DFT results

At the ωB97M-V//ωB97X-D3(BJ) level, the gas-phase dissociation SbMe2(NHMe) → SbMe2 + NHMe (remark: not checked against measurements) shows a dissociation energy at 0 K of 2.47 eV.